We ran r2SCAN+rVV10 on the ligand transfer F* + Hhfac → hfac* + HF, which hands hfac to a top Hf atom (originally bonded to 5 F and 3 O) on fluorinated (-111)-oriented slab of monoclinic HfO₂ with 18.3 × 10¹⁴ fluorine atoms per cm² (1.31 nm² surface cell) (remark: the starting site has a lower form; the surface is metastable, as it has a lower form) and found that its length of the new O-Hf bond in the product is 2.06 Å.